1. hexagonal ZrO, V(O)⁰ defect, O-rich chemical potentials: DFT-r2SCAN formation energy before relaxation 5.87 eV, Δμ_tot 0.0 Bohr magnetons